Calculated properties

- Lu2LiCsSe4 (space group R-3m): an optimally tuned hybrid (PBE-based) tuned SR EXX fraction 35.4 %, spread of the Wannier function used for tuning 2.53 Å²
- CdS2O7 (space group P21): an optimally tuned hybrid (PBE-based) tuned SR EXX fraction 36.4 %, spread of the Wannier function used for tuning 0.89 Å²
- AuCsCl4 (space group C2/c): an optimally tuned hybrid (PBE-based) tuned SR EXX fraction 39.7 %, spread of the Wannier function used for tuning 2.08 Å²
- H6O10SrS2 (space group P-3): an optimally tuned hybrid (PBE-based) tuned SR EXX fraction 40.0 %, spread of the Wannier function used for tuning 3.13 Å²
- ZnHgTl2F6 (space group R-3): an optimally tuned hybrid (PBE-based) tuned SR EXX fraction 61.2 %, spread of the Wannier function used for tuning 1.85 Å²
- ordered In0.75Al0.25N (space group Pmn21): an optimally tuned hybrid (PBE-based) tuned SR EXX fraction 18.5 %, spread of the Wannier function used for tuning 2.05 Å²
- anti-Ruddlesden-Popper Ca4Sb2O: an optimally tuned hybrid (PBE-based) tuned SR EXX fraction 33.6 %, spread of the Wannier function used for tuning 3.68 Å²
- wurtzite-stannite ZnCu2SiS4: an optimally tuned hybrid (PBE-based) tuned SR EXX fraction 25.6 %, spread of the Wannier function used for tuning 3.67 Å²
- WZnBa2O6 (space group Fm-3m): an optimally tuned hybrid (PBE-based) tuned SR EXX fraction 21.3 %, spread of the Wannier function used for tuning 1.53 Å²
- TlAuS2 (space group P21/c): an optimally tuned hybrid (PBE-based) tuned SR EXX fraction 20.4 %, spread of the Wannier function used for tuning 2.49 Å²
- SnLi2S3 (space group C2/c): an optimally tuned hybrid (PBE-based) tuned SR EXX fraction 28.4 %, spread of the Wannier function used for tuning 1.95 Å²
- BaPo (space group Fm-3m): an optimally tuned hybrid (PBE-based) tuned SR EXX fraction 44.2 %, spread of the Wannier function used for tuning 3.92 Å²